Mo3Al (Pm-3n, no. 223), freestanding nanowire (growth direction [100], diameter 0.97 nm), 24 atoms per repeat, as Al6Mo18 by r²SCAN (remark: this method missed its lab check on elements' work functions; magnetic here, unlike the bulk, perhaps spuriously) -> work function 4.21 eV
N/Al(100) with 0.8 N atoms nm⁻² adsorbed on the originally clean surface, 1.27 nm² cell by rev-vdW-DF2//r2SCAN+rVV10 (remark: a rebuilt layer, which a real surface needn't reach; r2SCAN+rVV10 missed its lab check on level shifts) -> work function 4.42 eV, change in work function from the unmodified surface -0.02 eV
initially bare W(110), after adsorbing 1.2 S per nm², 0.85 nm² cell by RPBE//r2SCAN+rVV10 (remark: r2SCAN+rVV10 missed its lab check on level shifts) -> work function 4.65 eV, change in work function from the unmodified surface 0.01 eV
adlayer of TiCp on Si/Ti-terminated Ti5Si3(0001), 1.44 nm² cell by rev-vdW-DF2 (remark: at best metastable in rev-vdW-DF2) -> work function Φ at 4.9 nm⁻² 3.22 eV
N/Rh(111) with 12.1 N atoms nm⁻² adsorbed on the originally clean surface, 0.75 nm² cell by r2SCAN+rVV10 (remark: a rebuilt layer, which a real surface needn't reach; r2SCAN+rVV10's magnetism here may be an artefact; this method missed its lab check on level shifts) -> work function 5.72 eV, change in work function from the unmodified surface 0.48 eV
Ru2Al3 (I4/mmm), free-standing 1.26 nm thick (101) film, 21 atomic layers, both faces Al-terminated and cut 0.58 Å above the next Al layer by r²SCAN (remark: this method missed its lab check on elements' work functions) -> work function 4.02 eV
Ir (Fm-3m), free-standing 3.11 nm thick (111) film, 14 atomic layers, with 7.8 F atoms/nm² adsorbed in an ordered layer on the top face by PBEsol on rescaled r2SCAN geometries (remark: this method missed its lab check on elements' work functions) -> electron work function W, mean of the top and bottom sides 6.47 eV
Re (P63/mmc, no. 194), freestanding 0.22-nm-thick (0001)-oriented thin film, 1 atomic layer by PBEsol on rescaled r2SCAN geometries (remark: this method missed its lab check on elements' work functions; the relaxation wasn't fully converged) -> work function 5.80 eV
TaC (Fm-3m, no. 225), freestanding nanowire (growth direction [110], diameter 0.42 nm), 4 atoms per repeat, as Ta2C2 by PBEsol on rescaled r2SCAN geometries (remark: this method missed its lab check on elements' work functions; counted from a Fermi level inside its gap) -> work function 4.21 eV
Cu (Fm-3m, no. 225), freestanding 1.24-nm-thick (111)-oriented thin film, 6 atomic layers, with 9 Cl atoms/nm² adsorbed in an ordered layer on the top face by PBEsol on rescaled r2SCAN geometries (remark: this method missed its lab check on elements' work functions) -> electron work function W, mean of the top and bottom sides 5.05 eV
Ti (P63/mmc, no. 194), freestanding 5.1-nm-thick (0001)-oriented thin film, 22 atomic layers by RPBE on rescaled r2SCAN geometries (remark: this method missed its lab check on elements' work functions) -> work function 3.98 eV
Co (P63/mmc, no. 194), freestanding 2.38-nm-thick (0001)-oriented thin film, 12 atomic layers by r2SCAN on rescaled PBEsol geometries (remark: this method missed its lab check on elements' work functions) -> work function 4.95 eV
TaN (Fm-3m, no. 225), freestanding 0.88-nm-thick (100)-oriented thin film, 4 atomic layers by RPBE on rescaled r2SCAN geometries (remark: this method missed its lab check on elements' work functions) -> work function 2.89 eV
OsAl (Pm-3m), free-standing 1.95 nm thick (100) film, 13 atomic layers, both faces Al-terminated by r²SCAN (remark: this method missed its lab check on elements' work functions) -> work function 3.07 eV
an adlayer of N(CH3)2 on Al-terminated D023-ZrAl3(110), 1.47 nm² cell by rev-vdW-DF2 -> work function Φ at 0.7 nm⁻² 3.85 eV, layer-averaged Bader charge of the adsorbates at a surface density of 0.7 nm⁻² -0.92 e, work function Φ at 1.4 nm⁻² 3.55 eV, layer-averaged Bader charge of the adsorbates at a surface density of 1.4 nm⁻² -0.93 e, work function Φ at 2.0 nm⁻² 3.30 eV, layer-averaged Bader charge of the adsorbates at a surface density of 2.0 nm⁻² -0.94 e
TiN (Fm-3m, no. 225), freestanding 1.06-nm-thick (100)-oriented thin film, 5 atomic layers, with 5.6 Cl atoms/nm² adsorbed in an ordered layer on the top face by PBEsol on rescaled r2SCAN geometries (remark: this method missed its lab check on elements' work functions) -> electron work function W, mean of the top and bottom sides 4.28 eV
TaAs (I41md, no. 109), freestanding 2.93-nm-thick (001)-oriented thin film, 20 atomic layers, unlike faces with the top one Ta-terminated by RPBE on rescaled r2SCAN geometries (remark: this method missed its lab check on elements' work functions) -> electron work function W, mean of the top and bottom sides 4.46 eV
W2N (I41/amd), free-standing 0.48 nm diameter [110] nanowire, 9 atoms per repeat, as W6N3 by r²SCAN (remark: this method missed its lab check on elements' work functions; partly reconstructed from the ideal cut; magnetic here, unlike the bulk, perhaps spuriously) -> work function 3.87 eV
OsSi (Pm-3m, no. 221), freestanding 3.09-nm-thick (100)-oriented thin film, 21 atomic layers, both faces Si-terminated by RPBE on rescaled r2SCAN geometries (remark: this method missed its lab check on elements' work functions) -> work function 5.11 eV
Ta2Si (I4/mcm, no. 140), freestanding 1.16-nm-thick (110)-oriented thin film, 11 atomic layers, both faces Ta-terminated and cut 0.75 Å above the next Si layer by r²SCAN (remark: this method missed its lab check on elements' work functions) -> work function 4.01 eV
CoAl (Pm-3m, no. 221), freestanding nanowire (growth direction [100], diameter 2.11 nm), 88 atoms per repeat, as Al44Co44 by RPBE on rescaled PBEsol geometries (remark: this method missed its lab check on elements' work functions) -> work function 4.28 eV
initially bare CoSi2(111), ending in a Si-Co-Si trilayer, after adsorbing 8.2 S per nm², 1.10 nm² cell by r2SCAN+rVV10 (remark: a rebuilt layer, which a real surface needn't reach) -> work function 5.27 eV, change in work function from the unmodified surface -0.06 eV
I adatom layer on RuAl(110) terminated by both Al and Ru atoms, 1.01 nm² cell by rev-vdW-DF2 -> work function Φ at 1.0 nm⁻² 4.86 eV, layer-averaged Bader charge of the adsorbates at a surface density of 1.0 nm⁻² -0.26 e, work function Φ at 2.0 nm⁻² 4.77 eV, layer-averaged Bader charge of the adsorbates at a surface density of 2.0 nm⁻² -0.24 e, work function Φ at 3.0 nm⁻² 4.68 eV, layer-averaged Bader charge of the adsorbates at a surface density of 3.0 nm⁻² -0.24 e
TiSi2 (Cmcm, no. 63), freestanding nanowire (growth direction [001], diameter 0.45 nm), 4 atoms per repeat, as TiSi3 by r²SCAN (remark: this method missed its lab check on elements' work functions; partly reconstructed from the ideal cut; magnetic here, unlike the bulk, perhaps spuriously) -> work function 4.23 eV